Task: estimate the rev-vdW-DF2 result for the surface reaction Al(CH$_{3}$)$_{2}$F_ads → Al(CH$_{3}$)$_{2}$_ads + F_ads on single-crystal Rh(211) (remark: this method puts whole depositions too far uphill).
Answer: surface reaction energy ΔE, each adsorbate in its own cell 0.70 eV

Q: What does DFT-r2SCAN give for the fluorine–vacancy complex (F$_{\mathrm{C}}$–V$_{\mathrm{Si}}$) in 4H-SiC (h site of Si, k site of C, net magnetization 1 μB in the -2 charge state and 0 μB in the -3 charge state, -3 charge state in a metastable structure) (remark: such barriers missed their lab check, and real ones can be far lower)?
A: The classical electron-capture energy barrier from the crossing of the configuration-coordinate curves, initial charge -2 is 0.05 eV and the activation barrier for capture of an electron at charge -2, Marcus model is 0.04 eV.

Q: What does CCSD(T)//ωB97X-D3(BJ) give for the gas-phase dissociation TiCpMe → TiMe + Cp (remark: not checked against measurements)?
A: The bond dissociation energy D_0 is 4.65 eV.

Task: estimate the ωB97M(2)//PBE0-D3(BJ) result for the gas-phase reaction AsH2(OEt) → AsH + EtOH (remark: not checked against measurements).
Answer: 298 K reaction enthalpy 142.8 kJ mol⁻¹

Task: estimate the DFT-HSE06 result for missing oxygen atom in amorphous In-Zn oxide with an In-to-Zn atomic ratio of 1:1 (structure 6, 162 atoms per cell) (remark: a learned potential made the glass; not checked against measurements).
Answer: activation energy for long-range migration out of the deepest trap site, charge +2 1.25 eV

Task: estimate the r²SCAN + T-matrix and Boltzmann transport result for scandium on the indium site (Sc$_{\mathrm{In}}$) in zinc indium gallium oxide ZnInGaO$_{4}$ (No. 160) (ordered model, charge q = 0, n$_{def}$ = 1×10²⁰ cm⁻³) (remark: this method missed its lab check; the real, disordered material conducts heat much less well).
Answer: ⟨τ$_{ph}$-def⁻¹⟩ at 0.5 THz 0.0059 ns⁻¹, ⟨τ$_{ph}$-def⁻¹⟩ at 1 THz 0.091 ns⁻¹, ⟨τ$_{ph}$-def⁻¹⟩ at 1.5 THz 0.50 ns⁻¹, ⟨τ$_{ph}$-def⁻¹⟩ at 2 THz 1.3 ns⁻¹, ⟨τ$_{ph}$-def⁻¹⟩ at 3 THz 21 ns⁻¹ and ⟨τ$_{ph}$-def⁻¹⟩ at 4 THz 16 ns⁻¹

Task: estimate the r²SCAN+rVV10 result for tetragonal (P42/nmc) Hf0.5Zr0.5O2 with Ga on 12.5% of the cation sites and compensating vacancies on 3.12% of the O sites (clamped to the polar phase's (001) plane at +2% biaxial strain, in its own lowest orientation, one quasi-random Hf14Zr14Ga4O62 cell) (remark: the tetragonal cell is distorted, and is tetragonal only on average).
Answer: mean Bader net atomic charge on gallium 1.97 e, mean Bader net atomic charge on hafnium 2.73 e, mean Bader net atomic charge on zirconium 2.69 e and mean Bader net atomic charge on oxygen -1.35 e

Task: estimate the DFT-HSE06 result for the aluminum–zinc complex (Al$_{\mathrm{Si}}$–Zn$_{\mathrm{Si}}$) in diamond cubic Si (charge 0, spin 1/2, about Cs symmetry, nucleus: Si with 4 Si at 2.35 to 2.36 Å, 3.8 Å from the atom with the most spin, mean of 2 alike) (remark: the cell is far too small for this state; the isotropic part lacks core polarization).
Answer: ²⁹Si isotropic hf coupling (A$_{xx}$ + A$_{yy}$ + A$_{zz}$)/3 -5.21 MHz and anisotropic HF interaction constant b for ²⁹Si (defined by A∥ = a + 2b) -3.79 MHz

Task: estimate the r²SCAN + Landauer transport result for silicon replacing aluminum at a Σ9 (221)/[1$\bar{1}$0] symmetrical tilt grain boundary in RuAl with the CsCl structure (GB solute coverage = 1.25 atoms nm⁻²) (remark: this method missed its lab check on pure metals' clean boundaries; may not be converged).
Answer: solute contribution to the specific grain boundary resistance -0.025 fΩ m², area-normalized resistance 0.825 fΩ m², mean reflection coefficient for electrons 53.2 % and Landauer conductance per unit cross-sectional area 0.6452 ×10¹⁵ S/m²

Task: estimate the PBEsol + dilute-defect thermodynamics result for Al$_{2}$Ca intermetallic (No. 227) (Al-rich by 0.2 at.%) (remark: the same calculation in r2SCAN missed its lab check on diffusion in compounds).
Answer: effective activation energy for Al vacancy-mediated diffusion at 300 °C (formation + migration) 2.54 eV, effective activation energy for Ca vacancy-mediated diffusion at 300 °C (formation + migration) 1.45 eV, apparent diffusion activation energy at 300 °C, Al antisite–vacancy complex mechanism, formation plus migration 1.77 eV, apparent diffusion activation energy at 300 °C, Ca antisite–vacancy complex mechanism, formation plus migration 5.47 eV, effective activation energy for divacancy-mediated diffusion at 300 °C (formation + migration) 3.08 eV and E$_{a}$ = E$_{f}$ + E$_{m}$ for diffusion by the Al interstitial mechanism at 300 °C, effective value 2.65 eV

Q: What does DFT-r2SCAN give for defect complex of an oxygen vacancy and an added fluorine atom near the a-SiO$_{2}$/a-InGaZnO$_{4}$ heterointerface (model 2) (at a depth of 0.5 Å in amorphous InGaZnO$_{4}$ from interface 1) (remark: one site in one model; includes a wider rearrangement of the stack; not checked against measurements)?
A: The energy gain on capture of a free F atom (positive if bound) without change of the charge state +1 is 6.45 eV.

Q: What does ωB97X-D3(BJ) give for gaseous AlMe2(OiPr)⁻ (doublet, anion of: isopropoxodimethylaluminium (DMAI)) (remark: the ion is at best metastable)?
A: The integrated Hirshfeld spin density on the isopropoxy group is 0.09.

Task: estimate the RPBE//r²SCAN+rVV10 result for the removal of one surface atom as MoBr5(g) on Br adsorbed on clean Mo(110), coverage 7.2 nm⁻² (lateral cell area of 0.84 nm²) (remark: not checked against measurements; an upper bound).
Answer: removal energy at the easiest site found, with any ligands taken from the surface 8.23 eV

Task: estimate the harmonic transition-state theory on r²SCAN+rVV10//rev-vdW-DF2 result for the reaction Ru(dmpd)2* + H* → Ru(dmpd)* + Hdmpd* on Ru(0001) precovered with 5.0 H per nm² (1.59 nm² cell, Hdmpd: 2,4-dimethyl-1,3-pentadiene, dmpd: 2,4-dimethylpentadienyl) (remark: the same calculation in rev-vdW-DF2 missed its lab check on clean surfaces' barriers; the search may have missed a lower arrangement of the layer; the barrier may be too low, as DFT didn't follow the whole path; DFT didn't follow the whole path; may be too fast, as any rise to the separated fragments isn't counted).
Answer: log10 of the forward rate constant in s⁻¹ at 200 °C, per site at unit coverages 5.4, log10 of the forward rate constant in s⁻¹ at 300 °C, per site at unit coverages 6.8 and log10 of the forward rate constant in s⁻¹ at 400 °C, per site at unit coverages 7.8

Q: What does DFT-HSE06 give for gold on the aluminum site (Au$_{\mathrm{Al}}$) in rhombohedral LaAlO$_{3}$ (remark: this charge state isn't settled)?
A: The shortest Au–O bond length, q = +2 is 1.95 angstrom, the displacement of Au from the lattice site in charge state +2 is 0.00 angstrom, the shortest Au–O bond length, q = +1 is 1.97 angstrom, the displacement of Au from the lattice site in charge state +1 is 0.00 angstrom, the shortest Au–O bond length, q = 0 is 2.08 angstrom and the displacement of Au from the lattice site in charge state 0 is 0.00 angstrom.

Task: estimate the r²SCAN+rVV10 result for perovskite CaTiO3 ((001) film at -3% biaxial strain, space group Pm) (remark: not checked against measurements).
Answer: mean bond distance around Ca 2.420 angstrom, length of the shortest bond to any calcium atom 2.257 angstrom, effective coordination number (ECN) of calcium 7.4, maximum displacement d$_{max}$ of Ca from its ideal site 0.33 angstrom, mean bond distance around Ti 1.919 angstrom and length of the shortest bond to any titanium atom 1.868 angstrom